Computed values

1. trigonal Ru-Rh-Co compound RuRh$_2$Co$_3$ in P3m1, trigonal: LDA (remark: doubtful: it includes the strain energy of another functional's geometry) E$_{form}$ 0.13 eV atom⁻¹
2. hexagonal barium strontium zirconium sulfide (BaSrZr$_2$S$_6$) in P$\bar{6}$m2, hexagonal: LDA (remark: doubtful: it includes the strain energy of another functional's geometry) E$_{form}$ -1.87 eV atom⁻¹
3. tetragonal magnesium zirconium titanium oxide (Mg$_2$ZrTiO$_6$) in P4/mmm, tetragonal: GGA-PBEsol E$_{form}$ -2.55 eV atom⁻¹
4. rhombohedral tin titanium nitride (SnTi$_5$N$_8$) in R$\bar{3}$m, rhombohedral: GGA-PBEsol (remark: doubtful: it includes the strain energy of another functional's geometry) E$_{form}$ -1.15 eV atom⁻¹
5. monoclinic tantalum vanadium molybdenum silicide (TaVMoSi$_6$) in P2, monoclinic: WC (remark: doubtful: it includes the strain energy of another functional's geometry) E$_{form}$ -0.52 eV atom⁻¹
6. ZnIn2Se4 in I-4: GGA-PBE E$_{form}$ -0.60 eV atom⁻¹
7. rhombohedral Pd-Cu-Sn compound Pd$_3$Cu$_3$Sn$_2$ in R$\bar{3}$m, rhombohedral: r²SCAN (remark: doubtful: it includes the strain energy of another functional's geometry) E$_{form}$ -0.25 eV atom⁻¹
8. HAsTe3 in R-3: r²SCAN (remark: doubtful: it includes the strain energy of another functional's geometry) E$_{form}$ 0.34 eV atom⁻¹
9. hexagonal Sr-Pt-Cd compound Sr$_2$Pt$_5$Cd$_5$ in P$\bar{6}$m2, hexagonal: AM05 (remark: doubtful: it includes the strain energy of another functional's geometry) E$_{form}$ -0.42 eV atom⁻¹
10. orthorhombic magnesium cadmium mercury selenide (MgCdHg$_2$Se$_4$) in Pmm2, orthorhombic: PET-MAD-S 1.6 (machine-learned potential) E$_{form}$ -0.68 eV atom⁻¹
11. monoclinic GeHf$_3$O$_8$ in P2/m, monoclinic: GGA-PBE E$_{form}$ -3.01 eV atom⁻¹
12. trigonal scandium indium aluminum oxide (ScInAl$_2$O$_6$) in P$\bar{3}$m1, trigonal: GGA-PBE E$_{form}$ -2.77 eV atom⁻¹
13. Sc3InN4 in R-3m: LAK (remark: doubtful: it includes the strain energy of another functional's geometry) E$_{form}$ -1.53 eV atom⁻¹
14. tetragonal copper beryllium phosphide (CuBeP) in P4/nmm, tetragonal: WC (remark: doubtful: it includes the strain energy of another functional's geometry) E$_{form}$ -0.05 eV atom⁻¹
15. fluorite TiO2 in Fm-3m: GGA-PBEsol E$_{form}$ -2.91 eV atom⁻¹ [expt.: TiO2 (phase not stated): formation enthalpy -944.7 kJ/mol (298 K)]
16. orthorhombic AsSbSeTe$_2$ in Imm2, orthorhombic: GGA-PBE E$_{form}$ 0.04 eV atom⁻¹